Q: What does r²SCAN+rVV10 give for a single O adatom on a bare wurtzite ZnO (101̄0) slab (remark: not checked against measurements)?
A: The adatom adsorption energy E_ads (gas-phase atom as zero, negative if bound) is -1.791 eV.

Q: What does r²SCAN+rVV10 give for one Sn atom adsorbed on Si(111) with each topmost Si atom capped by a single F (remark: this method missed its lab check on metal adatoms; a lower site may have been missed; the adatom is metastable, as it's lower once it enters or rearranges the surface; an idealized termination)?
A: The adatom adsorption energy E_ads (gas-phase atom as zero, negative if bound) is -0.984 eV.